DFT results

According to r²SCAN+rVV10, Rb₂CaThTe₄ in #10 has an average QTAIM charge of Rb of 0.78 e, an average QTAIM charge of Ca of 1.48 e, an average QTAIM charge of Th of 2.09 e and an average QTAIM charge of Te of -1.28 e.
At the HSE level, CaVP₄O₁₂ in #15 shows a max abs(m) in V atomic spheres of 2.27 μ_B.
At the r²SCAN level, Zr₅Fe₄Ag in #123 shows a d_NN(Zr–Fe) of 2.73 Å and a d_NN(Zr–Ag) of 3.04 Å.
According to r²SCAN, La2Ni4GeSb3 in P-4m2 has a formation energy of -0.75 eV/atom.
At the r²SCAN level, SrMg₉Zn₂ in #141 shows a d_NN(Mg–Zn) of 2.87 Å and a d_NN(Sr–Mg) of 3.71 Å.
At the r²SCAN level, Y₄MgRh₃O₁₂ in #2 shows an average QTAIM charge of Y of 2.24 e, an average QTAIM charge of Mg of 1.75 e, an average QTAIM charge of Rh of 1.40 e and an average QTAIM charge of O of -1.24 e.
At the r²SCAN level, CsSF₅ in #11 shows a single-crystal elastic constant C46 of 1.0 GPa.
At the r²SCAN level, Fr₂YbF₄ in #139 shows a d_NN(Yb–F) of 2.27 Å and a d_NN(Fr–F) of 3.12 Å.
According to r²SCAN+rVV10, Rb₂UO₂S₂ in #12 has a ratio of bulk to shear moduli (K/G) of 2.21, a speed of sound (longitudinal) of 3.27 km s⁻¹, a transverse acoustic velocity of 1.74 km s⁻¹, a v_m of 1.94 km s⁻¹, a Debye temp. of 199 K and a minimum phonon thermal conductivity of 0.45 W/m-K.
At the r²SCAN+rVV10 level, solid ethanol (C₂H₆O) in #7 shows a d_NN(H–O) of 0.99 Å and a d_NN(C–H) of 1.09 Å.
At the HSE level, K₂Bi₂SnSe₆ in #162 shows a theoretical energy gap of 1.30 eV.
At the r²SCAN level, Ca₂MgAuN in #123 shows a d_NN(Mg–N) of 2.09 Å, a d_NN(Ca–N) of 2.43 Å and a d_NN(Ca–Au) of 3.21 Å.